Simulation summary

r²SCAN predicts that Sr2TbCu2GaO7 (space group Ima2) (at 300 K) has a cutoff frequency for 50% of the phonon heat transport of 63 cm⁻¹ and a cutoff frequency for 90% of the phonon heat transport of 312 cm⁻¹.